First-principles data

At the r2SCAN+rVV10 level, monoclinic (P21/c) HfO2 with Y on 6.25% of the cation sites and compensating vacancies on 1.56% of the O sites (clamped to the polar phase's (001) plane at +2% biaxial strain, in its own lowest orientation, one quasi-random Hf30Y2O63 cell) shows a volume/cation of 34.77 Å^3 and an average in-plane stress (positive = tensile, negative = compressive) of -0.2 GPa. At the r2SCAN level, Ru_{Ti} in titanium tantalum nitride TiTaN2 (I4_1/amd, No. 141) (alloy with ordered site occupancies) (remark: not checked against measurements) shows a dissolution energy of Ru with elemental bulk Ru and Ti as reference states of 4.50 eV. At the PBEsol on HSE06 geometries level, a Si dangling bond (backed by two Si and one O) (charge +1; 1.0 Å into the Si0.75Ge0.25 from the interface; nearest its centre are Si at 0.0 Å, O at 1.6 Å and Si at 2.3 Å) in a stack of SiO2/Si0.75Ge0.25(001) strained to Si (remark: atoms' shifts narrowly missed their lab check; one small model of the interface; the alloy is an ordered stand-in) shows a defect-induced Si 2p core-level binding-energy shift without final-state effects, for an individual atom 3.9 Å from the defect centre of 0.36 eV, a defect-induced O 1s core-level binding-energy shift without final-state effects, for an individual atom 4.0 Å from the defect centre of 0.30 eV and a defect-induced Si 2p core-level binding-energy shift without final-state effects, for an individual atom 4.1 Å from the defect centre of 0.27 eV. At the r2SCAN-D4//ωB97X-D3(BJ) level, the gas-phase dissociative ionization e⁻ + CH2C≡CH → C2H⁺ + CH2 + 2 e⁻ (parent molecule: propargyl radical) (remark: not checked against measurements) shows a thermodynamic energy threshold E_thr at 0 K of 17.60 eV. According to optB88-vdW//rev-vdW-DF2, the CHCHCHC + O → CCHCHC + OH reaction with all species adsorbed on Ru(0001) (remark: the same calculation in rev-vdW-DF2 missed its lab check) has an energy barrier measured from the isolated adsorbed reactants of 1.54 eV. According to r2SCAN+rVV10, zinc-blende-type AlN alloyed with Mg and V at cation fractions of 33.3% and 16.7%, respectively (fully relaxed, single Al24Mg16V8N48 SQS) has an effective coordination of Al atoms of 3.8, an average first-shell bond length of Al of 1.890 Å, an effective coordination of V atoms of 3.7, an average first-shell bond length of V of 1.808 Å, an effective coordination of Mg atoms of 3.8 and an average first-shell bond length of Mg of 2.053 Å. According to r2SCAN on HSE06 geometries, Re_{Ga} in IGZO (P2/m, No. 10) (Ga and Zn ordered in rows, charge +3, spin 1/2, about Cs symmetry, nucleus: Ga with 4 O at 1.84 to 1.93 Å, 3.29 Å from the atom with the most spin) (remark: the isotropic part lacks core polarization; in a test radical the isotropic part was over 25% off the all-electron value) has an isotropic hyperfine parameter a(⁶⁹Ga) of 94.3 MHz and an anisotropic part (A∥ − a_iso)/2 of the ⁶⁹Ga hyperfine interaction of 3.69 MHz. At the ωB97M-V//PBE0-D3(BJ) level, the gas-phase reaction Pd(guan)2 → Pd(guan) + guan (guan: N,N'-diisopropyl-2-dimethylamidoguanidinato) (remark: not checked against measurements) shows an enthalpy of bond dissociation at 298 K of 330.2 kJ/mol, a reaction free energy at 298 K and 1 bar of 255 kJ/mol, a reaction free energy at 500 K and 1 bar of 204 kJ/mol and a reaction free energy at 700 K and 1 bar of 154 kJ/mol. At the r2SCAN+rVV10//rev-vdW-DF2 level, the reaction 3 [Al(N(CH3)2)3]2(g) + Ru(CO)4(g) → RuAl6(s) + 9 HN(CH3)2(g) + 9 CH3NCH2(g) + 4 CO(g) (remark: this method missed its lab check, putting depositions too far uphill) shows a reaction energy without zero-point or thermal corrections of 22.11 eV, a ΔG_rxn (200 °C, each gas at 1 bar) of 6.65 eV, a ΔG_rxn (300 °C, each gas at 1 bar) of 3.69 eV and a ΔG_rxn (400 °C, each gas at 1 bar) of 0.75 eV. According to PBE0-D3(BJ), gaseous InMe2(NHMe) has a d_In-C (central atom-ligand bond) of 2.149 Å, a d_In-N (central atom-ligand bond) of 2.027 Å, a partial charge on the central In from IAO population analysis of 0.99 e and a QTAIM charge on the central In of 1.33 e. According to PBEsol + Landauer transport, the Σ3 (112)[1-10] symmetric tilt grain boundary (coherent twin) in bcc Nb (remark: the same calculation in r2SCAN missed its lab check) has an area-normalized resistance of 0.344 fΩ m², an average electron reflection coefficient of 39.5 % and a Landauer conductance per unit cross-sectional area of 1.150 ×10¹⁵ S/m². At the DD-PBE0 level, molecular O2 at an interstitial site in a-Ga-Zn-O (Ga:Zn atomic ratio 2:1) (next to a cavity, relaxed structure at charge 0: triplet O2 bound to Zn through one O at 2.44 Å, second O not metal-bound) (remark: a learned potential made the glass; not checked against measurements, and a related check on crystals missed; one site in one model) shows a (0/2−) transition level below the conduction band of 1.37 eV, a (0/−) acceptor level below the conduction band of 1.45 eV and a (−/2−) double acceptor level below the conduction band of 1.28 eV. At the ωB97M-V//PBE0-D3(BJ) level, gaseous Pt(acnac)2 (acnac: 4-methylamino-3-penten-2-onato) shows an electronic ground-state spin multiplicity of 1. According to rev-vdW-DF2, 1H-NbS2 monolayer, free-standing, with one top-side S point vacancy and one Ga atom (adatom site after deposition from below) (remark: the same calculation in r2SCAN+rVV10 missed its lab check) has a z coordinate relative to the sheet's mid-plane of -3.37 Å. At the r2SCAN-D4/SMD//B3LYP-D4 level, the aqueous reaction H2SO4 + Zr(OH)3(OZr(OH)3) → Zr(OH)3(OS(O)2(OH)) + Zr(OH)4 (undissociated molecules at 1 mol/L in pure water, no explicit solvent) (remark: checked against only a few measurements) shows a reaction Gibbs energy Δ_rG at 25 °C of -27.6 kJ/mol. At the transition-state theory on r2SCAN+rVV10 level, the reaction SiH3CH3(g) → SiH3* + CH3* (dissociative adsorption) at neighbouring atoms of two dimers in one row (bare Ge and bare Ge) on otherwise H-terminated Si(001)-(2×1) (A = 2.36 nm² per surface cell) (remark: this method missed its lab check on barriers) shows a log10 of the gas-surface reaction rate in s⁻¹ per free site at a reactant gas pressure of 1 Torr and 400 °C of -4.6, a log10 of the gas-surface reaction rate in s⁻¹ per free site at a reactant gas pressure of 1 Torr and 600 °C of -3.1, a log10 of the gas-surface reaction rate in s⁻¹ per free site at a reactant gas pressure of 1 Torr and 800 °C of -2.2, a log10 of the gas-surface reaction rate in s⁻¹ per free site at a reactant gas pressure of 1 Torr and 1000 °C of -1.5, a log10 of the rate constant in s⁻¹ from the adsorbed state at 400 °C of 3.2 and a log10 of the rate constant in s⁻¹ from the adsorbed state at 600 °C of 5.2.